Computed values

bare Al(111) surface, ordered monolayer of the phosphonic acid C2H7O3P (R-PO(OH)2 → RPO3H* + ½ H2, R = ethyl), 3.63 molecules per nm², 1 per cell | r2SCAN+rVV10 on rev-vdW-DF2 geometries (remark: not checked against measurements) | work function of the uncoated surface 4.17 eV